{"formula": "amorphous InGaZnO4", "case": "In atom (bonded to 5 O; 3.82 Å from the defect) at interstitial H (charge +1; as a hydroxyl; nearest metals Zn at 2.3 Å, Zn at 2.3 Å, Zn at 2.5 Å, In at 2.6 Å and Ga at 2.9 Å)", "xc": "r²SCAN", "remark": "not checked against measurements; a learned potential made the glass; without the cell's charged background, about 0.2 eV higher per unit of positive charge; with the core hole its sign may differ", "initial-state In 1s binding-energy shift (relative to its element's mean in the defect-free film) [eV]": 0.33, "initial-state In 1s binding-energy shift (relative to the same atom without the defect) [eV]": 0.06}